Calculated properties

1. amorphous Si61Y39 oxynitride with 57% N: r²SCAN+rVV10 (remark: a learned potential made the glass) clamped-ion relative permittivity 4.03, relative permittivity ε$_{r}$ (static) 13.0
2. SnO$_{2}$–HfO$_{2}$–SiO$_{2}$–WO$_{3}$ glass (54 mol% SnO$_{2}$, 26 mol% HfO$_{2}$, 12 mol% SiO$_{2}$, 8 mol% WO$_{3}$): r²SCAN+rVV10 (remark: a learned potential made the glass) clamped-ion relative permittivity 3.95, relative permittivity ε$_{r}$ (static) 13.9
3. Al$_{2}$O$_{3}$–Y$_{2}$O$_{3}$–HfO$_{2}$–ZrO$_{2}$ glass (38.6 mol% Al$_{2}$O$_{3}$, 18.9 mol% Y$_{2}$O$_{3}$, 28.3 mol% HfO$_{2}$, 14.2 mol% ZrO$_{2}$): r²SCAN+rVV10 (remark: a learned potential made the glass) clamped-ion relative permittivity 3.49, relative permittivity ε$_{r}$ (static) 14.9
4. Al$_{0.48}$Hf$_{0.42}$Si$_{0.05}$Zr$_{0.05}$O$_{1.01}$N$_{0.5}$ glass: r²SCAN+rVV10 (remark: a learned potential made the glass) clamped-ion relative permittivity 4.26, relative permittivity ε$_{r}$ (static) 14.8
5. amorphous Si68Al21Y11 oxide: r²SCAN+rVV10 (remark: a learned potential made the glass) clamped-ion relative permittivity 2.45, relative permittivity ε$_{r}$ (static) 5.73
6. Ge$_{17}$As$_{31}$Te$_{23}$Se$_{29}$ glass (at.%): r²SCAN+rVV10 (remark: a learned potential made the glass) clamped-ion relative permittivity 10.8, relative permittivity ε$_{r}$ (static) 15.7
7. amorphous Si66B19Ge15 oxide: r²SCAN+rVV10 (remark: a learned potential made the glass; the cells have voids) clamped-ion relative permittivity 2.15, relative permittivity ε$_{r}$ (static) 3.85
8. SiO$_{2}$–BaO glass (90 mol% SiO$_{2}$, 10 mol% BaO): r²SCAN+rVV10 (remark: a learned potential made the glass) clamped-ion relative permittivity 2.32, relative permittivity ε$_{r}$ (static) 5.20